At the rev-vdW-DF2 level, the reaction Ru(C2H5)Cp(CO)2* → Ru(CH3CH)Cp(CO)2* + H* on C$_2$H$_5$-precovered Ru(0001) (5.0 nm⁻²) (supercell area of 1.59 nm²) (remark: this method missed its lab check on clean surfaces' barriers; the layer rearranges into a higher form than its reference, and a lower one may exist; the search may have missed a lower arrangement of the layer; any barrier to entering the layer is left out) shows a transition-state energy referenced to the vapor-phase reactant of -0.54 eV. According to RPBE//rev-vdW-DF2, the surface reaction SiH(CH$_3$)$_3$_ads → Si(CH$_3$)$_3$_ads + H_ads on Ir(111) with 7.8 × 10¹⁴ cm⁻² of preadsorbed CH$_3$ (supercell area of 1.03 nm²) (remark: the barrier may be too high, as the path starts above the reactants' lowest state; the layer rearranges into a higher form than its reference, and a lower one may exist) has a transition-state energy referenced to the vapor-phase reactant of 3.15 eV. According to optB88-vdW//rev-vdW-DF2, the reaction MoH2Cp2* → MoH2(cyclo[CCHCHCHCH])(Cp)* + H* on Mo(111) (remark: the same calculation in rev-vdW-DF2 missed its lab check; it probably has a faster way to split; only an estimate, as no saddle converged; further bonds break past the saddle) has a transition-state energy referenced to the vapor-phase reactant of -3.78 eV. According to rev-vdW-DF2, the surface reaction HCHO_ads → HCO_ads + H_ads on Rh(111) with 9.9 × 10¹⁴ cm⁻² of preadsorbed CO (supercell area of 1.01 nm²) (remark: this method missed its lab check on clean surfaces' barriers; the barrier may be too high, as the path starts above the reactants' lowest state; any barrier to entering the layer is left out) has a transition-state energy referenced to the vapor-phase reactant of -0.23 eV. At the RPBE//rev-vdW-DF2 level, the reaction Ru(acac)2(CO)2* → Ru(acac)(CO)2* + acac* on Al-terminated RuAl(100) precovered with 4.3 C2H5 per nm² (1.61 nm² cell, acac: acetylacetonate) (remark: any barrier to entering the layer is left out; only an estimate, as no saddle converged; the top lies below the separated reactants or products) shows a transition-state energy referenced to the vapor-phase reactant of 1.56 eV. According to RPBE//rev-vdW-DF2, the reaction MoH2Cp2* → MoH2(Cp)* + (Cp)* on Si-terminated tetragonal MoSi2(112) precovered with 4.8 CH3 per nm² (supercell area of 1.65 nm²) (remark: the surface itself rearranges; the layer rearranges into a higher form than its reference, and a lower one may exist; DFT didn't follow the whole path) has a transition-state energy referenced to the vapor-phase reactant of 4.68 eV.